Calculated properties

Task: estimate the transition-state theory on r2SCAN+rVV10 result for the reaction C5H13O2Si* + H* → C3H8 + C2H6O2Si* at a full inhibitor layer of trimethoxy(propyl)silane (bound by Si(nPr)(OMe)3 + H* → SiC5H13O2* + CH4O; 2.0 per nm²) on amorphous WO3 slab with a surface OH density of 4.1 per nm², modeling the native oxide on tungsten (simulation cell cross-section 1.46 nm²) (remark: this method missed its lab check on layers' densities and losses; a higher saddle may lie on the way; a lower path may exist; one patch of a glass that a learned potential made; with estimated vibrations).
Answer: log₁₀(A_f/s⁻¹) at 250 °C 12.2 and log10 of the forward rate constant in s⁻¹ at 250 °C -7.0

Task: estimate the transition-state theory on r2SCAN+rVV10 result for the reaction C2H5S* → C2H5* + S* at a full inhibitor layer of diethyl disulfide (bound by Et2S2 → 2 C2H5S*; 2.8 per nm²) on bare TiN(100) (1.78 nm² cell) (remark: this method missed its lab check on layers' densities and losses; a lower path may exist; with estimated vibrations).
Answer: log₁₀(A_f/s⁻¹) at 250 °C 13.5 and log10 of the forward rate constant in s⁻¹ at 250 °C -4.7

Q: What does transition-state theory on r2SCAN+rVV10 give for the reaction C4H9S* → C4H9* + S* at a full inhibitor layer of butanethiol (bound by BuSH → C4H9S* + ½ H2; 7.0 per nm²) on bare Rh(111) surface (simulation cell cross-section 0.99 nm²) (remark: this method missed its lab check on layers' densities and losses; a lower path may exist; r2SCAN+rVV10's magnetism here may be an artefact; with estimated vibrations)?
A: The log₁₀(A_f/s⁻¹) at 250 °C is 12.8 and the log10 of the forward rate constant in s⁻¹ at 250 °C is -1.0.

Task: estimate the transition-state theory on r2SCAN+rVV10 result for the reaction C4H9S* → C4H8 + S* + H* at a full inhibitor layer of butanethiol (bound by BuSH + NH2* → C4H9S* + NH3; 3.8 per nm²) on amine-functionalized monoclinic HfO2(001) bearing 3.8 bridging NH2 and 3.8 bridging OH groups per square nanometer (simulation cell cross-section 1.06 nm²) (remark: this method missed its lab check on layers' densities and losses; a higher saddle may lie on the way; other bonds change too; the slab has a lower form; with estimated vibrations).
Answer: log₁₀(A_f/s⁻¹) at 250 °C 13.7 and log10 of the forward rate constant in s⁻¹ at 250 °C -14.4

Q: What does transition-state theory on r2SCAN+rVV10 give for the reaction C4H9S* → C4H9* + S* at a full inhibitor layer of butanethiol (bound by BuSH → C4H9S* + ½ H2; 5.3 per nm²) on W(110), with half a layer of O in threefold hollows (2×1) (1.70 nm² cell) (remark: this method missed its lab check on layers' densities and losses; with estimated vibrations)?
A: The log₁₀(A_f/s⁻¹) at 250 °C is 13.7 and the log10 of the forward rate constant in s⁻¹ at 250 °C is 5.4.